Calculations on cubic Ta2Si [Fm-3m, no. 225] with PBE yield a bulk elastic modulus of 172 GPa.
Calculations on TiSiC2 [P3m1] with PBE yield a density ρ of 3.506 g/cm3, a mean nearest-neighbour (NN) spacing of 1.942 angstrom, a unit-cell parameter a of 3.212 angstrom, a c of 10.60 angstrom and a ⟨d_NN⟩ (Ti site, 4-fold coordination) of 2.018 angstrom.
Calculations on orthorhombic Sc3Co2Ge3 [Cmcm, no. 63] (biaxially strained by +1% in the (001) plane) with r2SCAN yield a largest Ge–ligand distance in the first coordination shell of 2.444 angstrom and a lattice strain perpendicular to the (001) planes of -0.771 %.
With PBE+D3, we obtain for BaAu2 [P6/mmm] a formation energy from the elements of -0.6 eV/atom.